Simulation summary

Crystal & Space group & System & Theory & Remark & Result \\
\hline
PtSbSe & P213 & (110) surface, ending in Se over Pt2SbSe & r2SCAN meta-GGA & - & directionally averaged tensile surface stress 1.0 N/m \\
rhombohedral B2 Co3 Zr1 & #166 & (01-12) facet, outermost layer half a plane of Co, subsurface Zr & r2SCAN meta-GGA & - & work function Φ 4.1 eV \\
polar orthorhombic hafnium oxide & #29 & Ta–Al defect pair (Ta_Hf–Al_Hf) & HSE06 hybrid DFT & shallow levels aren't counted & highest stable q 2 e \\
monoclinic K3 Pa1 S6 Sn2 & #12 & Sn-site Sb, at the defect's most favorable μ limit & r2SCAN+rVV10 with HSE06 band edges & - & defect formation energy E^f for a mid-gap Fermi level 0.61 eV \\
sinoite (disilicon dinitride oxide) & - & vacancy–vacancy defect pair (V_Si–V_N) & r2SCAN meta-GGA & v_N–v_Si(-2) can rearrange into a lower defect; v_N–v_Si can rearrange into a lower defect; v_N(0) can rearrange into a lower defect; v_N can rearrange into a lower defect; the host may rearrange around v_Si(-2); v_Si can rearrange into a lower defect & association energy (positive means attraction) for (V_N-V_Si)[2-] formed from V_N[0] + V_Si[2-] 5.21 eV \\
orthorhombic Ca1 Zn1 & #63 & (001) facet, outermost layer Ca1 Zn1, subsurface Ca1 Zn1 & r2SCAN meta-GGA & - & outward relaxation of surface Ca atoms relative to the slab center -0.05 Å; outward relaxation of surface Zn atoms relative to the slab center -0.19 Å \\
monoclinic As1 Cd2 Sb3 Sn2 & #5 & (110) facet, outermost layer Sb, subsurface Cd & r2SCAN+rVV10 & - & work function Φ 4.2 eV \\
RuSe2 & Pa-3 & I on Se's site & HSE06 hybrid DFT & - & (+/0) level relative to the valence band maximum 1.25 eV; (+/0) level's depth below the conduction band minimum 0.01 eV \\
monoclinic Li1 Mo4 Nd2 O16 Tl1 & #15 & Li antisite on the Nd site, at the defect's most favorable μ limit & r2SCAN with HSE06 band edges & further charges may be stable & defect formation energy at the valence band maximum (q = -1) 3.26 eV; defect formation energy at the valence band maximum (q = -2) 4.43 eV \\
rhombohedral silver orthoborate & #167 & B-site Ge & r2SCAN with HSE06 band edges & - & number of singly occupied orbitals in the +1 charge state 0.00; number of singly occupied orbitals in the 0 charge state 1; number of singly occupied orbitals in the -1 charge state 0.00 \\
wurtzite BeO & P63mc & F on O's site next to Li on Be's site & HSE06 hybrid DFT & - & (+/0) level relative to the valence band maximum 0.22 eV; (+/0) level's depth below the conduction band minimum 9.35 eV; (0/2-) level relative to the valence band maximum 8.55 eV; (0/2-) level's depth below the conduction band minimum 1.03 eV \\
Ca2SiB2O7 & P-421m & Ca vacancy & r2SCAN with HSE06 band edges & - & ZPL (e⁻ capture at q = -1) 4.85 eV; lattice reorganization energy λ (e⁻ capture, initial q = -1) 1.34 eV; avg. phonon energy (e⁻ capture at q = -1) 98 meV; lower limit of the Huang-Rhys parameter for electron capture at q = -1 13.7; classical barrier for nonradiative electron capture in the -1 charge state 2.29 eV; photoluminescence peak energy for radiative recombination of a conduction-band electron with the defect in charge state -1 3.50 eV \\
monoclinic As2 B1 K3 & #15 & As-site O & r2SCAN+rVV10 with HSE06 band edges & - & (+/0) level relative to the valence band maximum 1.71 eV; (+/0) level's depth below the conduction band minimum 0.40 eV; (0/-) level relative to the valence band maximum 1.93 eV; (0/-) level's depth below the conduction band minimum 0.17 eV \\
double perovskite La2CoIrO6 & - & (11-3) facet, outermost layer O, subsurface 3 O & r2SCAN meta-GGA & - & work function Φ 4.6 eV \\
Rb$_2$KHoF$_6$ & P2$_1$/c & single K ↔ Rb site swap, charge: 0 & r2SCAN meta-GGA & - & E_f (close antisite pair) 0.24 eV \\
cubic ordered Ba0.25Sr0.75F2 & #221 & F-site O & r2SCAN with HSE06 band edges & - & (2+/+) level relative to the valence band maximum 0.62 eV; (2+/+) level's depth below the conduction band minimum 8.01 eV; (+/0) level relative to the valence band maximum 1.80 eV; (+/0) level's depth below the conduction band minimum 6.83 eV; (0/-) level relative to the valence band maximum 4.39 eV; (0/-) level's depth below the conduction band minimum 4.24 eV \\
hexagonal Cu1 S7 Sn1 Tb3 & #173 & Sn-site Al, at the defect's most favorable μ limit & r2SCAN with HSE06 band edges & further charges may be stable & defect formation energy at the valence band maximum (q = +1) 1.89 eV; defect formation energy at the valence band maximum (q = 0) 0.93 eV; defect formation energy at the valence band maximum (q = -1) 1.36 eV \\
Ba2ScO4 & I4/mmm & (001) surface, ending in O over Ba & r2SCAN meta-GGA & - & surface formation energy 0.5 J m-2 \\
α-alumina & #167 & vacancy–Mg defect pair (V_Al–Mg_Al) & HSE06 hybrid DFT & Mg_Al–v_Al(+1) can rearrange into a lower defect; the host may rearrange around Mg_Al–v_Al(+1); Mg_Al–v_Al can rearrange into a lower defect; another spin is within 0.1 eV & total magnetisation (charge state +1) 3 μB \\
HgBeS2 & Pna21 & S vacancy, site 4a at 0.11 0.16 0.6 & DD-RSH-CAM & further charges may be stable & (2+/0) level relative to the valence band maximum 1.47 eV; (2+/0) level's depth below the conduction band minimum 1.48 eV; (0/2-) level relative to the valence band maximum 2.87 eV; (0/2-) level's depth below the conduction band minimum 0.08 eV \\
Ta3Si & P42/n & (001) surface, ending in Ta over Ta and TaSi & r2SCAN meta-GGA & - & work function Φ 3.6 eV \\
monoclinic S5 Se1 Sr6 & #12 & Sr-site Fe, 8j site at (0.25, 0.33, 0.75) & HSE06 hybrid DFT & - & (3+/+) level relative to the valence band maximum 0.06 eV; (3+/+) level's depth below the conduction band minimum 3.30 eV; (+/0) level relative to the valence band maximum 0.77 eV; (+/0) level's depth below the conduction band minimum 2.59 eV; (0/-) level relative to the valence band maximum 3.08 eV; (0/-) level's depth below the conduction band minimum 0.28 eV \\
Ba2LaNbO6 & C2/m & La on Ba's site & r2SCAN with HSE06 band edges & further charges may be stable & FWHM at 300 K of the luminescence from hole capture by a centre of charge 0 0.63 eV \\
rhombohedral As6 O24 Sr1 Zr4 & #148 & (01-12) facet, outermost layer As, subsurface O & r2SCAN meta-GGA & - & outward relaxation of surface As atoms relative to the slab center -1.18 Å \\